[PBE] Ni2SiGe (space group Pmc21), (010) surface, 5.6 Å film: density of states within about 0.2 eV of the Fermi level = 0.633 states/eV per atom
[PBEsol] Ca2GaSn (010) (space group #38), film 6.8 angstroms in thickness: density of states within about 0.2 eV of the Fermi level = 0.711 states/eV per atom
[r2SCAN] Hf2TiC3 (110) (space group #139), film 9.1 angstroms in thickness: density of states within about 0.2 eV of the Fermi level = 0.141 states/eV per atom
[rVV10] nickel germanide, (100) film, slab thickness of about 8 Å: density of states within about 0.2 eV of the Fermi level = 0.556 states/eV per atom
[LDA] Al3Co (111) (space group #221), film 10.8 angstroms in thickness: density of states within about 0.2 eV of the Fermi level = 0.468 states/eV per atom
[PBEsol] Ti3NbN4 (110) (space group #123), film 4.3 angstroms in thickness: density of states within about 0.2 eV of the Fermi level = 0.579 states/eV per atom
[revPBE] PdInSn (11-20) (space group #156), film 3.4 angstroms in thickness (remark: doubtful): density of states within about 0.2 eV of the Fermi level = 0.631 states/eV per atom
[PBE] HfMoN2 (space group #187): density of states within about 0.2 eV of the Fermi level = 0.425 states/eV per atom, mean Fermi velocity = 4.785 10⁵ m/s
[PBEsol] Zr2Rh (101) (space group #140), film 10.5 angstroms in thickness: density of states within about 0.2 eV of the Fermi level = 1.258 states/eV per atom
[PBE+D3(BJ)] NbWS4 (space group #8): density of states within about 0.2 eV of the Fermi level = 0.447 states/eV per atom
[LDA] TaMoS4 (space group #12), sheet, 2-layer slab: density of states within about 0.2 eV of the Fermi level = 0.464 states/eV per atom
[PBEsol] ZrTaC2 (11-20) (space group #166), film 6.4 angstroms in thickness: density of states within about 0.2 eV of the Fermi level = 0.447 states/eV per atom
[LDA (VWN)] RuGe2, (111) film, approximately 14 Å thick, with Ag on the outermost Ge sites: density of states within about 0.2 eV of the Fermi level = 0.451 states/eV per atom
[WC] B2 cobalt aluminide (space group #221): density of states within about 0.2 eV of the Fermi level = 0.448 states/eV per atom, mean Fermi velocity = 3.082 10⁵ m/s
[revPBE] WGeSi (100) (space group #107), film 9.9 angstroms in thickness: density of states within about 0.2 eV of the Fermi level = 0.567 states/eV per atom
[PBEsol] CoNiSi4, (100) film, about 8 Å thick ({110} on the underlying cubic axes), with Pt for the outermost Co: density of states within about 0.2 eV of the Fermi level = 0.149 states/eV per atom
[PBEsol] MoIr3 (111) (space group #221), film 4.4 angstroms in thickness: density of states within about 0.2 eV of the Fermi level = 1.017 states/eV per atom
[LDA+SOC] indium, (111) film, approximately 8 Å thick, with Au on the outermost In sites (remark: doubtful): density of states within about 0.2 eV of the Fermi level = 0.465 states/eV per atom
[PBE+SOC] NaPb (110) (space group #123), film 4.8 angstroms in thickness: density of states within about 0.2 eV of the Fermi level = 0.533 states/eV per atom
[r2SCAN] Pt5PdSi3 (space group C2): density of states within about 0.2 eV of the Fermi level = 0.266 states/eV per atom
[PBEsol] Nb2CN (10-10) (space group #164), film 10.4 angstroms in thickness: density of states within about 0.2 eV of the Fermi level = 0.388 states/eV per atom
[PBEsol] NaTl-type LiCd (space group Fd-3m): density of states within about 0.2 eV of the Fermi level = 0.341 states/eV per atom, mean Fermi velocity = 10.06 10⁵ m/s
[PBE] Fe2CoNi3 (space group #5): density of states within about 0.2 eV of the Fermi level = 0.952 states/eV per atom, spin polarisation near the Fermi level = -66.44 %, largest spin moment on one atom = 2.689 μB
[PBEsol] In2Bi (space group P-6m2), (11-20) surface, 13.6 Å film: density of states within about 0.2 eV of the Fermi level = 0.516 states/eV per atom